First-principles data

r2SCAN on r2SCAN+rVV10 geometries predicts that an O atom (in Cl3GeH2HfO3; bonded to Ge and Hf) of the adsorbed product of the step Ge-O-H* + HfCl4 → Ge-O-HfCl3* + HCl (earlier: GeCl4 binds at O-H and loses Cl as HCl, then H2O replaces the grafted group's Cl with OH, releasing HCl (three times)) on (101) surface of α-cristobalite SiO2 with a single-silanol density of 4.9 nm⁻² (coverage 0.61 per nm²) (remark: the product may have lower forms) has a ground-state Bader charge of O of -1.21 e, a Q_Bader of O (final state, incl. core-hole charge) of -0.71 e and a Bader electron gain ΔN of the adsorbate in response to core ionization (overestimates the transferred charge) of 0.15.
r2SCAN on r2SCAN+rVV10 geometries predicts that a surface O atom (bonded to H and Hf, and to Mo of the adsorbate; 1.9 Å below the adsorbate-free surface's top heavy atom) beside intact adsorbed MoO2Cl2 on amorphous HfO2 surface with OH at an areal density of 6.7 nm⁻² (coverage 0.84 per nm²) (remark: one small patch, and a learned potential made the glass) has a ground-state Bader charge of O of -1.28 e and a Q_Bader of O (final state, incl. core-hole charge) of -0.82 e.
r2SCAN on r2SCAN+rVV10 geometries predicts that an O atom (bonded to Mo, and to Al of the surface) of intact adsorbed MoOCl4 on bare, unpassivated (0001) surface of the α polymorph of Al2O3 (coverage 0.73 per nm²) (remark: partly dissociated, with a bond stretched by over 18%; a bond of the surface opens; less sure, as electrons probably drifted into a level that the hole pulls down) has a Q_Bader of O (final state, incl. core-hole charge) of -0.65 e and a Bader electron gain ΔN of the adsorbate in response to core ionization (overestimates the transferred charge) of 0.41.